Simulation summary

formula & symmetry & system & theory & density of states within about 0.4 eV of the Fermi level [states/eV per atom] \\
\hline
SrPd6In6 & C2/m & neutral Pd interstitial, 26-atom cell & PBEsol & 0.436 \\